Simulation summary

We ran DFT (r2SCAN) on CuHf₂P (P2₁/m, no. 11) and found that its permittivity at 633 nm (ε1) is 5.1 and its permittivity at 633 nm (ε2) is 13.
We ran DFT (r2SCAN) on In2AlCrSe6 (C2/c) and found that its energy above hull is 78 meV/atom, its cohesive energy is 3.45 eV/atom and its density is 5.33 g/cm³.